Simulation summary

compound	space group	method	bulk modulus [GPa]
KHgSb	P6_3/mmc	r²SCAN+rVV10	26
YTi4Rh5	P4/mmm	DFT (r2SCAN)	173
MgSc6S8	Fm-3m	DFT (r2SCAN)	94
Sc6PSe3S2	C2/m	DFT (r2SCAN)	93